Calculated properties

According to RPBE//rev-vdW-DF2, the reaction Al(CH3)3* + MoF6* → Al(CH3)3F* + MoF5* on Mo(111) (remark: the path may rise further; a lower minimum lies just before the saddle; only an estimate, as no saddle converged; further bonds break past the saddle) has a barrier height from the separately adsorbed reactants of 0.38 eV.

According to r2SCAN+rVV10//rev-vdW-DF2, the reaction Cu(hfac)(cod)* + H* → Cu(cod)* + Hhfac* on Al/Cu-terminated θ-CuAl2(101) (Hhfac: hexafluoroacetylacetone (enol), cod: 1,5-cyclooctadiene, hfac: hexafluoroacetylacetonate) (remark: the same calculation in rev-vdW-DF2 missed its lab check; the saddle is only one stage's, and another may be higher; a lower path, on which other bonds change too, may exist; a much lower path may exist; DFT didn't follow the whole path) has a barrier height from the separately adsorbed reactants of 2.72 eV.

At the r2SCAN+rVV10//rev-vdW-DF2 level, the reaction Pt(CH3)3(Cp)* + H* → Pt(CH3)3* + CpH* on Si-terminated PtSi(011) (axes b < a < c) precovered with 2.5 H per nm² (1.58 nm² of surface per periodic cell) (remark: the same calculation in rev-vdW-DF2 missed its lab check on clean surfaces' barriers; the path may rise further; only an estimate, as no saddle converged) shows a barrier height from the separately adsorbed reactants of 1.30 eV.

At the rev-vdW-DF2 level, the reaction Ru(CH3)Cp(CO)2* + O* → Ru(CH3)Cp(CO)* + CO2* on Ru(0001) precovered with 10.1 O per nm² (1.59 nm² of surface per periodic cell) (remark: this method missed its lab check on clean surfaces' barriers; the barrier may be too high, as the path starts above the reactants' lowest state; the barrier may be too low, as DFT didn't follow the whole path; DFT didn't follow the whole path) shows a barrier height from the separately adsorbed reactants of 1.76 eV.

According to r2SCAN+rVV10//rev-vdW-DF2, the step in which adsorbed CHC(O)CHC(CH)O and adsorbed O react to give adsorbed CHC(O)CC(CH)O and adsorbed OH on Ir(100) (remark: the same calculation in rev-vdW-DF2 missed its lab check) has a barrier height from the separately adsorbed reactants of 1.65 eV.

According to r2SCAN+rVV10//rev-vdW-DF2, the step in which adsorbed CHCHO and adsorbed O react to give adsorbed CHCO and adsorbed OH on Rh(100) (remark: the same calculation in rev-vdW-DF2 missed its lab check) has a barrier height from the separately adsorbed reactants of 1.74 eV.

At the rev-vdW-DF2 level, the step ZrBr2* + H* → ZrBr* + HBr* on ZrSi2(021) in the setting with c < a < b, Si-terminated (remark: this method missed its lab check; only an estimate, as no saddle converged) shows a barrier height from the separately adsorbed reactants of 2.10 eV.

According to optB88-vdW//rev-vdW-DF2, the reaction NiCp2* + H* → Ni(Cp)* + CpH* on Al-terminated Ni2Al3(10-11) (remark: the same calculation in rev-vdW-DF2 missed its lab check; the path may rise further; only an estimate, as no saddle converged) has a barrier height from the separately adsorbed reactants of 1.91 eV.

At the r2SCAN+rVV10//rev-vdW-DF2 level, the NH2* + O* → NH* + OH* step on C54-structured TiSi2(131) with Si/Ti termination, Miller indices referred to axes a < b < c (remark: the same calculation in rev-vdW-DF2 missed its lab check; a much lower path may exist) shows a barrier height from the separately adsorbed reactants of 1.63 eV.

According to rev-vdW-DF2, the reaction Ti(NH2)Cp2* + H* → Ti(NH2)(Cp)* + CpH* on N/Ti-terminated TiN(100) (remark: this method missed its lab check; the saddle is only one stage's, and another may be higher; the barrier may be far too high, as the path may not begin at the reactant's lowest pose; DFT didn't follow the whole path) has a barrier height from the separately adsorbed reactants of 0.99 eV.

According to RPBE//rev-vdW-DF2, the reaction Ni(Me-amd)2* + O* → Ni(Me-amd)* + CH3NC(CH3)(O)NCH3* on Ni(111) (Me-amd: N,N'-dimethylacetamidinate) (remark: only an estimate, as no saddle converged) has a barrier height from the separately adsorbed reactants of 2.57 eV.

At the r2SCAN+rVV10//rev-vdW-DF2 level, the reaction Hf(N(CH3)2)2Cp(NH)* + H* → Hf(N(CH3)2)Cp(NH)* + HN(CH3)2* on Hf/N-terminated HfN(100) (remark: the same calculation in rev-vdW-DF2 missed its lab check; the barrier may be far too high, as the path may not begin at the reactant's lowest pose) shows a barrier height from the separately adsorbed reactants of 2.13 eV.

According to RPBE//rev-vdW-DF2, the reaction Si3H8* + I* → SiH3SiH2SiH2* + HI* on Si-terminated HfSi(210) (axes b < c < a) (remark: an adsorbate has partly split) has a barrier height from the separately adsorbed reactants of 1.17 eV.

According to r2SCAN+rVV10//rev-vdW-DF2, the elementary step ZrCl4(ads) + AlCl2(ads) → AlCl3(ads) + ZrCl3(ads) on Al-terminated D0_23 ZrAl3(110) (remark: the same calculation in rev-vdW-DF2 missed its lab check; close to its periodic image, so may depend on the cell's size) has a barrier height from the separately adsorbed reactants of 0.58 eV.

According to r2SCAN+rVV10//rev-vdW-DF2, the reaction AlH3* + CuCl* → AlH3Cl* + Cu* on Al/Cu-terminated η2-CuAl(001) (axes b < c < a) (remark: the same calculation in rev-vdW-DF2 missed its lab check; a lower path, on which other bonds change too, may exist) has a barrier height from the separately adsorbed reactants of 0.68 eV.

According to rev-vdW-DF2, the reaction Si2H6* + Cl* → SiH3SiH2* + HCl* on Si-terminated MnP-type RhSi(011) (axes b < a < c) precovered with 8.8 Cl per nm² (1.58 nm² of surface per periodic cell) (remark: this method missed its lab check on clean surfaces' barriers; an adsorbed state may be short-lived; a lower minimum lies just before the saddle; DFT didn't follow the whole path) has a barrier height from the separately adsorbed reactants of 0.66 eV.